DFT results

compound; case; theory; remark; result
SiO2(101) (α-cristobalite, 4.9 single silanols/nm²); "band of the Hf-O stretch of OH bonded to Hf (mixed with the motion of the slab's own bonds; the highest in wavenumber of 3 such; one mode per cell) at the reacting site before the step Hf-O-H* + HfCl4 → Hf-O-HfCl3* + HCl (earlier: HfCl4 binds at O-H and loses Cl as HCl, then H2O replaces the grafted group's Cl with OH, releasing HCl (three times)), simulation cell of 1.6 nm²"; r2SCAN+rVV10; -; "average length of the stretching bonds 1.916 Å; Cartesian interatomic force constant along the bond 25.2 eV/Å²"
clean Si(001)-2×1; "band of the Si-O stretch of OH bonded to Si (mixed with the motion of the slab's own bonds; bend of OH bonded to Si; the higher in wavenumber of 2 such; one mode per cell) at the reacting site after the step H2O(g) → OH* + H* (at the two atoms of one dimer (bare Si and bare Si)), 2.4 nm² cell"; r2SCAN+rVV10; the product may have lower forms; "average length of the stretching bonds 1.656 Å; Cartesian interatomic force constant along the bond 24.7 eV/Å²; fraction of the band's vibrational character from the assigned motion 43 %"